DFT results

TASK run on H interstitial close to the Ge(001)/GeO2 interface, 3.7 Å into the amorphous GeO2 from interface 1, bonded to 1 O at charge +1, bonded to 1 O at charge -1 (remark: one site in one model; the H stays a proton, with its electrons on the stack's own atoms; the same calculation in HSE06 missed its lab check) finished: ε(+1/0) − E_VBM, Ge = 0.33 eV, ε(0/-1) − E_VBM, Ge = 0.64 eV
hybrid DFT (HSE06) run on Ge3≡Ge• dangling bond near the HfO2/Ge(001) interface, 0.4 Å into the Ge from interface 1, the upper (001) face of Ge against HfO2 (remark: one site in one model; this method failed its lab check on Si and SiC) finished: ε(0/-1) − E_VBM, Ge = 0.08 eV
TASK run on Al2O3/Ge(001) interface with a nearby oxygen vacancy, 3.5 Å into the amorphous Al2O3 from interface 1, the upper (001) face of Ge against Al2O3, at a site bonded to 3 Al (remark: one site in one model; a metastable level in HSE06; the same calculation in HSE06 missed its lab check) finished: ε(+1/0) − E_VBM, Ge = 0.58 eV
DFT (r2SCAN) run on Ge dangling bond (backed by two Ge and one O) with P in place of the Ge near the interface of SiO2 on Ge(001), 0.6 Å into the Ge from interface 1 (remark: one site in one model; one charge is only metastable; the same calculation in HSE06 missed its lab check) finished: ε(+2/0) − E_VBM, Ge = -1.22 eV